Formula & Symmetry & System & Method & Result & experiment \\
\hline
TiWCo2Si2 & P21/m & no spin & r2SCAN meta-GGA & mean atomic volume 12.5 Å³ per atom & - \\
NbOS$_{2}$Sc & R-3m & - & r2SCAN meta-GGA & mean atomic volume 16.2 Å³ per atom & - \\
Cs$_{2}$HoI$_{6}$Na & I4/m & - & r2SCAN+rVV10 & density 4.61 g/cc; E$_{hull}$ (compound itself excluded from the hull) 2 meV/atom & - \\
MnO$_{4}$Rb$_{3}$ & P2$_{1}$/m & - & DFT (PBE) & maximum on-site magnetic moment 1.38 Bohr magnetons; saturation magnetization 0.00 T; energy of the lowest non-ferromagnetic order relative to the ferromagnetic state -1 meV per magnetic atom & - \\
Cs$_{2}$Cu$_{2}$Se$_{4}$Ti & P4$_{2}$/mcm & - & HSE06 hybrid DFT & calculated energy gap 2.23 eV & - \\
Sr4AsS2 & Cmmm & - & r2SCAN+rVV10 & maximum on-site magnetic moment 0.04 Bohr magnetons; saturation magnetization 0.05 T; energy of the lowest non-ferromagnetic order relative to the ferromagnetic state 32 meV per magnetic atom & - \\
BFS & P3m1 & - & rev-vdW-DF2 & mean atomic volume 13.8 Å³ per atom & - \\
MgF2 & Im-3m & - & DFT (PBE) & formation energy per atom -3.38 eV per atom & MgF2 (sellaite, P42/mnm): formation enthalpy = -1124.2 kJ/mol (298.15 K) \\